First-principles data

InGaZnO₄ in the amorphous state, O atom (bonded to 2 Ga and 1 Zn; 3.29 Å from the defect) at an O vacancy holding one H (charge -1; as H on metal; the missing O was bonded to 2 Ga and 1 Zn; nearest metals Ga at 1.9 Å, Zn at 2.5 Å, Ga at 2.9 Å, Ga at 3.1 Å and In at 3.6 Å) | r2SCAN (remark: not checked against measurements; a learned potential made the glass; metals trap two of the electrons, and in HSE06 such forms are almost never as stable as charge +1; includes a lasting rearrangement of the glass; without the cell's charged background, about 0.2 eV higher per unit of positive charge; with the core hole its sign may differ) | O 1s binding energy shift in the initial-state approximation, relative to the O mean in the pristine film 0.07 eV | O 1s BE shift (initial state only, same atom, defective minus pristine) 0.04 eV